| crystal | space group | functional | compression modulus [GPa] |
|---|---|---|---|
| FeRh3Al4 | P4/mmm, No. 123 | r²SCAN | 190 |